First-principles data

Within HSE06, As on Si's site next to interstitial C in diamond cubic Si in Fd-3m (charge 0, spin 1/2, about Cs symmetry, nucleus: Si with 4 Si at 2.35 to 2.36 Å, 5.38 Å from the atom with the most spin, mean of 2 alike) (remark: sensitive to the k-mesh; the isotropic part lacks core polarization) is found to have an isotropic ²⁹Si hyperfine coupling a of -9.14 MHz and an axial ²⁹Si hyperfine coupling b (A∥ = a + 2b) of -1.23 MHz. Hf0.5Zr0.5O2 (polar orthorhombic, No. 29) doped with Al on 3.12% of cation sites and F on 1.56% of anion sites (relaxed lattice parameters and positions (zero stress), one Zr16Hf15AlO63F SQS, no configurational averaging) was studied in r2SCAN (remark: not checked against measurements), where its mean optical permittivity equals 4.80. An O atom (bonded to 2 In and 2 Ga at 1.88 to 2.39 Å) in InGaZnO4 (amorphous, low density, 4.75 g/cm³) (defect-free quenched configuration #7) was studied in r2SCAN with semicore states (remark: such values missed their lab check; a learned potential made the glass), where its quadrupole coupling C_Q of ¹⁷O equals 3.59 MHz. Within r2SCAN-D4//ωB97X-D3(BJ), the electron-induced loss of a singly charged hydrogen cation from gas-phase MoH5 leaving neutral MoH4 and 2 free electrons (remark: not checked against measurements) is found to have a thermochemical threshold energy at 0 K of 15.70 eV. Within HSE06 on r2SCAN geometries, an O atom (bonded to 3 In; 3.22 Å from the defect) at interstitial H (charge +1; as a hydroxyl; nearest metals In at 2.5 Å, In at 2.7 Å, Ga at 2.7 Å, In at 2.8 Å and In at 2.9 Å) in amorphous InGaZnO_x (In/Ga/Zn molar ratio 10/1/1) (remark: such values missed their lab check; a learned potential made the glass; includes a lasting rearrangement of the glass) is found to have a quadrupole coupling C_Q of ¹⁷O of 4.65 MHz. An O atom (bonded to 3 In and 1 Zn; 3.37 Å from the defect) at an O vacancy holding one H (charge +1; as H on metal; the missing O was bonded to 3 In and 1 Zn; nearest metals In at 2.0 Å, In at 2.2 Å, Zn at 2.3 Å, In at 2.4 Å and Zn at 3.2 Å) in amorphous In-Ga-Zn oxide (In:Ga:Zn = 4:1:1) was studied in r2SCAN (remark: such values missed their lab check; a learned potential made the glass; the sign means little, as η is near 1), where its quadrupole coupling C_Q of ¹⁷O equals 1.75 MHz and its field-gradient asymmetry η equals 0.91. Within transition-state theory on optB88-vdW//r2SCAN+rVV10, the reaction Mo(NMe2)4 → Mo(NMe2)3* + NMe2* (Mo(NMe2)4 = tetrakis(dimethylamido)molybdenum) on bare Co(0001) (0.84 nm² cell, gas at 10 Pa) (remark: r2SCAN+rVV10 missed its lab check on sticking probabilities; crowded by its periodic images) is found to have a log10 of the rate constant of the reaction from the adsorbed state in s⁻¹ (250 °C) of 9.4. Within scalar-relativistic LDA, the He + Fe system (two neutral atoms in free space) (vs. E_cm, classical scattering on the repulsive part of V(r), lowest state found) (remark: not checked against measurements) is found to have a momentum-transfer cross section (at 100 eV) of 1.12 Å², a momentum-transfer cross section (at 300 eV) of 0.550 Å², a momentum-transfer cross section (at 1000 eV) of 0.220 Å² and a momentum-transfer cross section (at 3000 eV) of 0.0759 Å². One impact of a neutral 6.8 eV Xe atom on bare Pt(111) (incident at 45° from the normal, on a line that passes 1.09 Å from Pt at the top and 1.00 Å from Pt at the top, slab at 0 K, at the moment of the greatest force on the projectile) was studied in r2SCAN molecular dynamics (remark: one trajectory, not a mean), where its force on the projectile equals 12.8 eV/Å, its distance from the projectile to the nearest Pt atom equals 2.14 Å, its depth of the projectile (below the host's highest atom, negative above it) equals -1.94 Å and its kinetic energy of the projectile equals 2.99 eV. Within LC-ωPBE-D3(BJ)/SMD//B3LYP-D4, the aqueous Si(OSiH3)(NH2)2-NHSiH3 + HF + H3O⁺ reaction (Si–N cleavage, silicon oxynitride cluster model) (3 more waters included explicitly, 1 mol dm⁻³ etchant with its components already associated, proceeds associatively) (remark: this method missed its lab check) is found to have a Gibbs energy of the fourth intermediate relative to the separated reactants (adduct, 25 °C) of -80.3 kJ/mol, a Gibbs energy of the fifth transition state relative to the separated reactants (2 H transfers, 25 °C) of -79.4 kJ/mol, a Gibbs energy of the fifth intermediate relative to the separated reactants (adduct, 25 °C) of -135.3 kJ/mol, a Gibbs energy of the sixth transition state relative to the separated reactants (Si-N breaks, 25 °C) of -105.1 kJ/mol and a Gibbs energy of the product complex relative to the separated reactants (25 °C) of -129.9 kJ/mol. Within r2SCAN+rVV10, an unsupported 5-cation-layer Hf0.5Zr0.5O2 (111) slab cleaved from the monoclinic P21/c phase (Hf/Zr in alternate layers, double-sided adsorption, 3 H2O per side, cell area 49 Å²) (remark: not checked against measurements) is found to have an energy relative to the bulk monoclinic (P21/c) phase and free H2O at 0 K of 36.2 meV per cation. the sublimation Ga2(C8H18As)2(Et)4(s) → Ga2(C8H18As)2(Et)4(g) (C8H18As has SMILES CC(C)(C)[As-]C(C)(C)C) (molecular solid, P2/c, 2 f.u. per primitive cell, assumed isostructural with the indium analogue) was studied in rev-vdW-DF2 (remark: this method missed its lab check on differences between like compounds; this functional's sublimation energies depend on the pseudopotentials), where its static sublimation energy (no vibrations) equals 152.3 kJ/mol, its sublimation enthalpy at 298 K equals 149.4 kJ/mol, its energy to separate the crystal into unrelaxed molecules equals 162.6 kJ/mol and its energy change of a free molecule on relaxing from its shape in the crystal equals -10.3 kJ/mol. Within harmonic transition-state theory on optB88-vdW//rev-vdW-DF2, the splitting of surface-bound HCl into adsorbed chlorine and hydrogen atoms on Si-terminated Mo5Si3(110) (remark: the same calculation in rev-vdW-DF2 missed its lab check on barriers) is found to have a log10 of the forward rate constant in s⁻¹ (200 °C) of 11.3, a log10 of the forward rate constant in s⁻¹ (300 °C) of 11.4, a log10 of the forward rate constant in s⁻¹ (400 °C) of 11.5, a log10 of the backward rate constant in s⁻¹ (300 °C, per site at unit coverages) of -3.5 and a log10 of the reaction probability per collision from the gas (300 °C) of -0.5. Within r2SCAN, Ga/Ta co-substituted ZrO2 (monoclinic, P21/c) with cation fractions of 3.12% and 3.12%, respectively (relaxed lattice parameters and positions (zero stress), one Zr30GaTaO64 SQS, no configurational averaging) (remark: not checked against measurements) is found to have a mean optical permittivity of 4.86. Within r2SCAN+rVV10, RuCpEt(CO)2 adsorbed on TiN(111), with a full layer of O in the places of the next N, and H on one O in three (molecularly adsorbed at 1.08 per nm²) (remark: an idealized termination) is found to have a net Bader charge on the adsorbate of 0.04 e and a work function change on adsorption of -0.47 eV. Within HSE06, hydrogen interstitial in an amorphous Al2O3 capacitor stack with W(110) electrodes (1.1 angstrom from the electrode's outer atomic plane at interface no. 1, 8.8×10¹³ per square centimetre) (remark: one site in one model; not checked against measurements) is found to have a formation energy at the electrode's Fermi level (against H2 molecules) of -0.83 eV.